Simulation summary

* Sc5In3N8 (Pmmm): r2SCAN0 calculated bandgap 2.83 eV
* rhombohedral Mg₂Sc₃AlO₈ (No. 166): evGW0@r2SCAN calculated bandgap 7.05 eV
* orthorhombic Mg₃VO₄ (No. 65): PBEsol+DMFT (remark: not the ground state) calculated bandgap 3.28 eV
* tetragonal BaYF₅ (No. 123): evGW0@r2SCAN calculated bandgap 10.55 eV